Simulation summary

1. gas-phase reaction Mn(triaz)2 → Mn(triaz) + triaz, triaz: 1,3-diisopropyltriazenido: PBE0-D3(BJ) (remark: not checked against measurements) bond dissociation energy at 298 K (as an enthalpy) 368.3 kJ/mol, reaction entropy at 298 K and 1 bar 205 J/(mol K)